Simulation summary

We ran r²SCAN on Ta substituting for V in ZrVC2 (space group R-3m) (1 in 7) and found that its near-Fermi-level density of states (DOS, window half-width ≈ 0.4 eV) is 0.393 states/eV per atom. We ran GGA-PBE on the (11-20) surface of GeSiCSn (space group P3m1) (5.6 Å film) and found that its WF is 4.87 eV. When In₄TeSeS₂ (space group P3m1, trigonal) is calculated with PBE+D3(BJ), the calculated band gap Eg is 0.18 eV. When the (100) surface of tetragonal ZrOS (space group P4/nmm) (7.2 Å film) is calculated with GGA-PBE, the surface energy per unit area is 0.76 J/m2. When neutral V_In (site 2 of 2) in defect chalcopyrite zinc indium selenide (under -1% of biaxial strain in the (001) plane, 35-atom cell, from the pure elements) is calculated with MACE-MPA-0 (machine-learned potential), the formation energy E_f is 2.75 eV. When the (001) surface of MgCuAl2 (space group Cmcm) (14.1 Å film) is calculated with GGA-PBEsol, the WF is 4.31 eV. When a (110)-oriented tetragonal tungsten disilicide surface (4.5 Å film) is calculated with optB88-vdW, the near-Fermi-level density of states (DOS, window half-width ≈ 0.2 eV) is 0.706 states/eV per atom. We ran GGA-PBEsol on the (110) surface of Co2FeAl (space group Fm-3m) (4.0 Å film) and found that its near-Fermi-level density of states (DOS, window half-width ≈ 0.2 eV) is 1.065 states/eV per atom, its DOS spin polarization near EF is -45.60 % and its largest on-site spin moment is 2.625 Bohr magnetons.